amorphous In-Ga-Zn oxide (In:Ga:Zn = 2:1:2), O atom (bonded to 1 In and 2 Zn; to 1 In and 3 Zn without the defect; 3.87 Å from the defect) at interstitial H (charge +1; as a hydroxyl; nearest metals Ga at 2.3 Å, Zn at 2.5 Å, In at 2.5 Å, Ga at 2.6 Å and Zn at 2.9 Å) | LAK on r2SCAN geometries (remark: such values missed their lab check; a learned potential made the glass; the sign means little, as η is near 1) | ¹⁷O QCC (C_Q): -4.28 MHz
(110)-oriented silicon with hydrogen surface termination outside the reaction site, band of the bend of SiH bonded to two Cl and Si (the higher in wavenumber of 2 such; one mode per cell) at the reacting site after the step SiH2Cl2(g) → SiHCl2* + H* (at two bonded surface atoms (bare Si and bare Si)), simulation cell of 1.3 nm² | DFT (PBEsol) (remark: the product may have lower forms) | harmonic vibrational wavenumber ν̃: 734 1/cm
α-aluminum oxide, N_O-C_Al pair, charge -1, spin 1/2, about C1 symmetry, nucleus: Al with 5 O at 1.87 to 1.99 Å and 1 N at 2.01 Å, 2.87 Å from the atom with the most spin | r2SCAN on HSE06 geometries (remark: this charge is never the stable one) | spin density integrated over the atom's Voronoi cell: 0.013 electrons
amorphous Si3N4 slab bearing 4.3 NH2 and 4.3 NH per square nanometer of surface, band of the wag of NH2 bonded to Si (one mode per cell), simulation cell of 1.2 nm² | DFT (PBEsol) (remark: not checked against measurements; one small patch, and a learned potential made the glass; less sure, as it couples to atoms that were held; rough, from few k-points) | integrated IR absorption intensity per cell, summed over both in-plane polarisations: 400 km/mol
the gas-phase reaction WBr6 + H2 → WHBr5 + HBr | r2SCAN-D4//PBE0-D3(BJ) (remark: not checked against measurements) | 298 K reaction enthalpy: 74.9 kJ/mol
a free-standing (110) film of 8 cation layers cut from monoclinic (P21/c) HfO2, with 3 NH3 taken up on each face per 38 Å² cell | r2SCAN+rVV10 (remark: not checked against measurements) | surface energy per unit area (mean of both faces, relative to the crystal and free NH3 at 0 K): 0.4 J/m^2 | relative energy ΔE taking the bulk m-phase (P21/c) and isolated NH3 at 0 K as zero: 104.4 meV per cation | ΔE_ads per NH3 vs. the bare slab (exothermic if negative): -1.219 eV
monoclinic P21/c HfO2 with 3.12% cation-site Ba doping and 1.56% of O sites vacant for charge compensation, epitaxially strained to the (001) plane of the polar phase at +1% biaxial strain, in its own lowest-energy orientation, single Hf31BaO63 SQS | r2SCAN meta-GGA (remark: not checked against measurements) | εr^S (static, mean): 18.9 | clamped out-of-plane static dielectric constant with the long axis normal to the film and the 2-fold axis in-plane: 16.2 | average high-frequency dielectric constant ε∞: 4.55 | smallest principal value of εr^S (static): 15.7 | middle eigenvalue of the static dielectric tensor at fixed strain: 20.0 | highest principal component of the static clamped-strain permittivity: 21.0
reaction Ti(N(CH3)2)3(NH2)(Cp)* → Ti(N(CH3)2)2(NH2)(Cp)* + N(CH3)2* on N/Ti-terminated TiN(100) | r2SCAN+rVV10//rev-vdW-DF2 (remark: the same calculation in rev-vdW-DF2 missed its lab check) | activation barrier relative to the adsorbed reactant: 0.66 eV
ordered Hf0.5Zr0.5O2 [Pc, No. 7], H_i-Vac_Zr pair, ordered alloy, ground-state structure in each charge state | r2SCAN meta-GGA (remark: not checked against measurements) | transition level ε(-1/-3) measured from the VBM: 0.82 eV | pressure derivative of the (-1/-3) level position above the valence-band maximum: 6 meV/GPa | pressure derivative of the (-1/-3) level depth below the conduction-band minimum: 7 meV/GPa
dissociation of an isolated InBr3(CO) molecule into InBr2(CO) and Br⁻ upon capture of a free electron | PBE0-D3(BJ)//ωB97X-D3(BJ) (remark: not checked against measurements) | thermochemical threshold Eth(0 K): -0.03 eV
alpha-titanium, F_i center, at the lowest point of the migration energy curve | RPBE (remark: the same calculation in PBEsol missed its lab check) | lowest eigenvalue of the elastic dipole tensor (positive for lattice expansion): 4.2 eV | middle principal value of the elastic dipole tensor Pij (positive = expands the crystal): 4.2 eV | highest principal component of the elastic dipole tensor, P_max (positive for expansion of the host): 6.3 eV
a-TiO2 with an OH site density of 4.1 sites/nm², reaction [C4H10O3P]H* + HfCl4 → [C4H10O3P]HfCl3* + HCl at a full inhibitor layer of butylphosphonic acid (bound by BuPO3H2 + OH* → PC4H10O3* + H2O; 3.4 per nm²), less one molecule per cell,, supercell area of 1.46 nm² | r2SCAN+rVV10 (remark: an unconfirmed saddle; one patch of a glass that a learned potential made; the reference layer relaxed to a lower form) | reacting H-Cl distance at the transition state: 1.40 Å | reacting Hf-O distance at the transition state: 2.19 Å | reacting O-H distance at the transition state: 1.46 Å | reacting Hf-Cl distance at the transition state: 2.71 Å
wurtzite ZnO [P63mc], As on Zn's site, charge +1, atom: O with 1 As at 1.84 Å and 3 Zn at 2.07 to 2.13 Å, 1.8 Å from the defect | PBEsol ΔSCF on r2SCAN geometries (remark: such values missed their lab check) | O 1s core-level shift relative to the perfect crystal: 1.29 eV
gaseous TiCpH⁻, quartet, anion of: (cyclopentadienyl)hydridotitanium | ωB97X-D3(BJ) (remark: a ground state's spin is unsure; more diffuse functions might bind the anion more) | net Hirshfeld charge on the Ti atom: -0.13 e | net Hirshfeld charge on the C₅H₅ ligand: -0.57 e | Hirshfeld charge of the lone H atom attached to the central Ti atom: -0.29 e | Hirshfeld spin population on the Ti atom: 2.48 | Cp spin population (Hirshfeld): 0.51 | Hirshfeld spin population on the terminal H atom bonded to the central Ti: 0.01
O vacancy next to 2 N incorporated in place of 2 O near the interface of an amorphous SiO2 film on amorphous InGaZnO4 in model 2, z = 0.5 Å into amorphous InGaZnO4, with z = 0 at interface 2 | r2SCAN meta-GGA (remark: one site in one model; a metastable level in HSE06; the glass itself may hold the carrier; the defect moves or rebonds away from this site; includes a wider rearrangement of the stack; an unsure charge correction; the same calculation in HSE06 missed its lab check) | (+4/+3) charge transition level above the a-InGaZnO4 VBM: 0.87 eV | (+3/+2) charge transition level above the a-InGaZnO4 VBM: 0.69 eV | (+2/+1) charge transition level above the a-InGaZnO4 VBM: 1.34 eV
the reaction WOBr4* → WOBr3* + Br* on W(110) | harmonic transition-state theory on RPBE//rev-vdW-DF2 (remark: a bond is so stretched that an adsorbate may be little more than its pieces; no saddle, as the path falls straight to the products; a reactant or product has no intact minimum) | log10 of the reverse reaction rate per site in s⁻¹ at unit coverages and 300 °C: 3.2